Simulation summary

r²SCAN run on Hf3Fe4Ge4 (space group Immm) finished: average net Bader charge per Hf atom = 1.57 e, average net Bader charge per Fe atom = -0.06 e, average net Bader charge per Ge atom = -1.12 e
r2SCAN+rVV10 run on C11H8Br3HgN3O (space group C2/m) finished: N 2p electron count per atom (filled states) = 3.4, nitrogen 2p band centre (filled states only, valence band top at zero) = -5.09 eV, H 1s electron count per atom (filled states) = 0.6, hydrogen 1s band centre (filled states only, valence band top at zero) = -6.25 eV, Br 4p electron count per atom (filled states) = 5.4, bromine 4p band centre (filled states only, valence band top at zero) = -2.39 eV
HSE run on BaPd3Si2 (space group P6/mmm) finished: calculated bandgap = 0.00 eV
r²SCAN run on Pb2TeO5 (space group C2/c) finished: electron effective mass m* = 0.50 m₀
r2SCAN+rVV10 run on In2S3 (space group Cc) finished: energy offset between the first and second valence bands = 0.12 eV
r²SCAN run on thortveitite-type Ca2As2O7 (space group C2/m) finished: As 4s electron count per atom (filled states) = 0.5, arsenic 4s band centre (filled states only, valence band top at zero) = -8.04 eV, As 4p electron count per atom (filled states) = 1.2, arsenic 4p band centre (filled states only, valence band top at zero) = -4.26 eV, O 2p electron count per atom (filled states) = 5.1, oxygen 2p band centre (filled states only, valence band top at zero) = -1.87 eV
r2SCAN+U run on Ag2Mn2Fe(PO4)3 (space group C2) finished: Ag 4d electron count per atom (filled states) = 9.9, silver 4d band centre (filled states only, valence band top at zero) = -2.02 eV, Mn 3d electron count per atom (filled states) = 5.2, manganese 3d band centre (filled states only, valence band top at zero) = -2.47 eV, Fe 3d electron count per atom (filled states) = 5.6, iron 3d band centre (filled states only, valence band top at zero) = -7.31 eV
r²SCAN run on FeRhGe2 (space group Pmc2_1) finished: magnetic moment = 0.00 μB/atom
r²SCAN run on CaCuAuP (space group P4/nmm) finished: ε2^inter(3 eV) = 8.0, ε2^inter(5 eV) = 6.2
r²SCAN run on Ni3CuN (space group Pm-3m) finished: ε2^inter(0.5 eV) = 74, ε2^inter(0.75 eV) = 51, ε2^inter(1 eV) = 22, ε2^inter(1.25 eV) = 23, ε2^inter(1.5 eV) = 14, ε2^inter(2 eV) = 7.9
r²SCAN run on Sr2AcAlO5 (space group I4/mcm) finished: size of the Al NMR quadrupolar coupling CQ = 2.68 MHz, highest ν_NQR(Al) = 0.805 MHz, principal EFG component Vzz at the Ac site = -3.56 ×10²¹ V/m², EFG asymmetry parameter η at the Ac site = 0.00
r²SCAN run on Sc3S2 (space group R-3m) finished: ε2^inter(0.5 eV) = 48, ε2^inter(0.75 eV) = 38, ε2^inter(1 eV) = 38, ε2^inter(1.25 eV) = 24, ε2^inter(1.5 eV) = 17, ε2^inter(2 eV) = 9.6